Calculated properties

Compound & Space group & System & Functional & Remark & Enthalpy of formation [eV per atom] \\
\hline
aluminum titanium tantalum oxide (AlTiTaO6) & P42nm & - & PBEsol & - & -3.05 \\
W2Sb3 & C2/m & - & PET-MAD-S 1.6 (machine-learned potential) & - & 0.30 \\
W4MoS6Te4 & Cm & nanosheet, 1 layer & LDA & doubtful: it includes the strain energy of another functional's geometry & -0.60 \\
TaMo3Se4S2Te2 & Cm & - & r2SCAN & doubtful: it includes the strain energy of another functional's geometry & -0.71 \\